First-principles data

Crystal	Symmetry	System	Theory	Remark	Result
ScTiB4	P6/mmm	SL with (m, n) = (2, 2)	DFT-PBEsol	-	E_f -1.0 eV/atom
CaGe2O5	P-1	-2% biaxial strain in the (100) plane	rigid-ion Morse (force field)	doubtful	energy relative to the unstrained structure 8.849 meV atom⁻¹; mean biaxial stress (tension positive) -6.074 GPa
Cd3HgSe4	R3m	-	SevenNet-0 (machine-learned potential)	-	average volume per atom 30 Å^3/atom
RbCO3	R-3c	under biaxial strain of -1.2% in the (11-20) plane	DFT-r2SCAN	-	unit-cell parameter c 20.85 Å; ρ 2.426 g/cm³; ⟨dNN⟩ 1.589 Å; distance from rubidium to the closest atom in its first coordination shell 2.876 Å; first-shell Rb bond distance (max.) 2.906 Å; lattice strain perpendicular to the (11-20) planes 1.171 %
LaHBrI	R3m	-	HSE06+D3	-	calculated VBM–CBM gap 4.4 eV
AlBP2	P3m1	+2% uniaxial strain along [11-20]	DFT-r2SCAN	-	average lateral strain -0.327 %
ordered In0.6Ga0.2Al0.2As	Cm	-	DFT-PBEsol	-	bulk elastic modulus 61 GPa
Zr2V2CN	P2/m	-	DFT-PBEsol	-	density of states within about 0.2 eV of the Fermi energy 0.644 states/eV per atom; polycrystalline shear modulus in the Voigt-Reuss-Hill approximation 67.61 GPa; Hill Young's modulus EH 180.5 GPa; unscreened plasma energy averaged over polarisation directions 3.139 eV; product of resistivity and electron mean free path, averaged over directions 14.70 10⁻¹⁶ Ω m²; Poisson's ratio (Voigt–Reuss–Hill average) 0.335
Sr2AuCu	R3m	-	vdW-DF3-opt1	-	average volume per atom 32 Å^3/atom
V2Rh3	Immm	-	DFT-PBEsol	-	θD from the mean sound velocity 441.6 K
ordered CuInTe0.5S1.5	C2	-	DFT (LDA)	-	E_f -0.5 eV/atom
TiSTe	C2/m	-	r2SCAN+rVV10	without LO-TO splitting	top zone-centre optical mode 364 1/cm